First-principles data

| crystal | space group | case | method | remark | result |
|---|---|---|---|---|---|
| BiSb3Te6 | Cm, monoclinic | - | r²SCAN+rVV10 | - | one-dimensional rms displacement of Bi atoms at 0 K 0.039 Å; one-dimensional rms displacement of Sb atoms at 0 K 0.045 Å; one-dimensional rms displacement of Te atoms at 0 K 0.041 Å |
| BaZnGe | P6_3/mmc, hexagonal | holes | r²SCAN with spin–orbit coupling | The undoped crystal's own electrons and holes change the coefficient by 10 μV/K or more up to 10²¹ per cm³ at 300 K, up to 10²¹ at 600 K and up to 10²¹ at 900 K, and the second set's often at heavier doping and lower temperature too. Those values, of which some even have their sign reversed, hang on the overlap, and on giving electrons and holes the same relaxation time. r2SCAN can close a real gap. HSE06 gives these bands no gap | maximum PF/τ at 300 K 0.10 ×10¹⁰ W/(m K² s) |
| Co3Cr3Te2O16 | Cm, monoclinic | - | r²SCAN+U | - | me* (DOS) 2.8 m0; effective DOS Nc (T = 300 K) 1.2e+20 cm^-3; energy separation to the opposite-spin conduction band minimum 1.36 eV; effective mass of a hole (m*h) 2.5 m0; m*_DOS,h 3.8 m0 |
| Cs2LiMn(CN)6 | C2/m | - | r2SCAN meta-GGA | - | 2p orbital population per N atom (occupied states) 3.6; centroid of the occupied N 2p PDOS (E_VBM = 0) -3.79 eV |
| Ti2FeNiSb2 | R3m, rhombohedral | - | HSE06 with spin–orbit coupling | - | relaxation-time-normalized electrical conductivity of the undoped crystal at 900 K 0.0026 ×10¹⁸ per Ω m s |
| Ca2Ge7O16 | P-4b2 | interstitial Ge, in the growth that favours it most | r²SCAN with HSE06 band edges | further charges may be stable | formation energy E_f of the defect with charge +1 for a Fermi level at the top of the valence band -0.56 eV |
| VNiRuGe | I-4m2, tetragonal | - | r2SCAN meta-GGA | - | spin-wave exchange stiffness D 451 meV Å²; exchange stiffness parameter 3.4 pJ/m |
| bilayer with GaTe on top of Bi2Te3 | - | - | r²SCAN+rVV10 with HSE06 band edges | this method failed a lab check: barrier for holes | valence band offset of Bi2Te3 with respect to GaTe 0.105 eV |
| K2Zn(H2P2O7)2·2H2O | P-1 | holes | HSE06 with spin–orbit coupling | The holes are so heavy that they may hop rather than move in bands, which the calculation assumes | Seebeck coefficient at 300 K and a carrier concentration of 1e+18 cm⁻³ 747 μV K⁻¹; Seebeck coefficient at 300 K and a carrier concentration of 1e+19 cm⁻³ 549 μV K⁻¹; Seebeck coefficient at 300 K and a carrier concentration of 1e+20 cm⁻³ 351 μV K⁻¹; Seebeck coefficient at 300 K and a carrier concentration of 1e+21 cm⁻³ 156 μV K⁻¹ |
| CaFeCoSi2 | I-4m2 | - | r2SCAN meta-GGA | - | critical temperature for antiferromagnetic order 107 K; T_ord (mean field) 160 K; Curie–Weiss temperature 81 K; bandwidth of spin-wave excitations 125 meV; maximum magnon velocity 29 km/s; spin-wave velocity along the slowest direction 19 km/s |
| FeAgZn2 | P4/mmm, tetragonal | - | r²SCAN with spin–orbit coupling | - | magnetocrystalline anisotropy K -0.078 MJ/m³; MAE -0.027 meV per magnetic atom |
| amorphous Nb0.9Hf0.1O2.45 on monolayer MoS2 | - | - | r²SCAN with hybrid band edges | a learned potential made the glass; this method failed its lab check | conduction band offset of Nb0.9Hf0.1O2.45 with respect to MoS2 0.286 eV; valence band offset of MoS2 with respect to Nb0.9Hf0.1O2.45 2.578 eV |
| Ag8AuF6 | P-3, trigonal | - | r2SCAN meta-GGA | - | principal EFG component Vzz at the Au site 1.98 ×10²¹ V/m²; electric field gradient asymmetry η at the gold nucleus 0.00; abs(CQ) for Au 26.2 MHz; Au NQR frequency ν_NQR (highest line) 13.1 MHz |
| interface of ZnS1−xTex (x = 0.5625) with Al0.875Ga0.125P0.5625Sb0.4375, pseudomorphic on InP(110) | - | - | HSE06 with spin–orbit coupling | this method failed a lab check: barrier for electrons | conduction band offset of Al0.875Ga0.125P0.5625Sb0.4375 with respect to ZnS0.4375Te0.5625 0.067 eV |
| Fe2RhO | P3m1, trigonal | - | r²SCAN with spin–orbit coupling | - | magnetocrystalline anisotropy K -0.68 MJ/m³; MAE -0.10 meV per magnetic atom |
| ZnMn2SnO6 | R3 | - | r²SCAN+U | - | one-dimensional rms displacement of Zn atoms at 298 K 0.082 Å; one-dimensional rms displacement of Mn atoms at 298 K 0.066 Å; one-dimensional rms displacement of Sn atoms at 298 K 0.062 Å; one-dimensional rms displacement of O atoms at 298 K 0.076 Å |
| BaGeIrO6 | P312, trigonal | - | r2SCAN meta-GGA | - | magnitude of ms(Ir) with SOC 1.00 μB; magnitude of ms(O) with SOC 0.16 μB |
| FeRhIr2 | I4/mmm, tetragonal | - | r2SCAN meta-GGA | - | abs(CQ) for Ir 81.6 MHz; Ir NQR frequency ν_NQR (highest line) 40.8 MHz |
| Ca3BN3 | P4/mmm, tetragonal | - | HSE06 with spin–orbit coupling | - | relaxation-time-normalized electrical conductivity of the undoped crystal at 600 K 1.9e-05 ×10¹⁸ per Ω m s |
| TiV2Se4 | C2/m, monoclinic | - | r²SCAN with spin–orbit coupling | - | V orbital magnetic moment (spin quantization axis along [0.64 0 1]) -0.019 μB |
| Mn3CrP6Te2O24 | P1, triclinic | - | HSE06 hybrid DFT | - | calculated band-gap energy 2.63 eV |
| NaCuTiS3 | Pnma | Mn on Cu's site, in the growth that favours it most | r²SCAN with HSE06 band edges | further charges may be stable | formation energy E_f of the defect with charge +1 for a Fermi level at the top of the valence band -0.03 eV; formation energy E_f of the defect with charge 0 for a Fermi level at the top of the valence band 0.70 eV |
| Zn3In2Se6 | R3, rhombohedral | - | r²SCAN+rVV10 | - | one-dimensional rms displacement of Zn atoms at 298 K 0.121 Å; one-dimensional rms displacement of In atoms at 298 K 0.113 Å; one-dimensional rms displacement of Se atoms at 298 K 0.107 Å |
| Fe3Al2Ge | P63/mmc | - | r²SCAN with spin–orbit coupling | - | magnetocrystalline anisotropy K 0.49 MJ/m³; MAE 0.079 meV per magnetic atom |
| Rb3Np2PuS6 | C2/m, monoclinic | - | r²SCAN+rVV10 | - | calculated band gap including spin-orbit coupling 0.53 eV |
| RbFe2AuBr8 | P-1, triclinic | - | r²SCAN+U+rVV10 | - | energy separation to the next valence band of the same spin 0.08 eV |
| Se-S-Sb glass (31 at.% S and 25 at.% Sb, balance Se) | - | - | r²SCAN with HSE06's shift | - | calculated Tauc optical gap 1.645 eV; refractive index at a wavelength of 1550 nm 2.753 |
| Ge3TeSe2 | P3m1, trigonal | Se_i center | HSE06 hybrid DFT | further charges may be stable | (0/−2) defect level above the top of the valence band 0.59 eV; (0/−2) defect level below the bottom of the conduction band 0.10 eV |
| Fe3Rh2 | I4/mmm, tetragonal | - | r²SCAN with spin–orbit coupling | - | Rh orbital moment for magnetization along the c axis 0.065 μB; mL(Rh) with spins along the a direction 0.070 μB |
| HfFeIrAl | F-43m, cubic | holes | HSE06 with spin–orbit coupling | - | maximum S²σ/τ at 600 K for abs(S) ≥ 100 μV/K 13 ×10¹⁰ W/(m K² s) |
| Lu(SeO3)F | P2_1/m, monoclinic | - | r2SCAN meta-GGA | - | e⁻ polaron eff. mass 6.8 m0 |
| CsRbBiF6 | P-31c, trigonal | - | HSE06 hybrid DFT | - | calculated lowest direct bandgap 1.58 eV; calculated band gap including spin-orbit coupling 1.57 eV |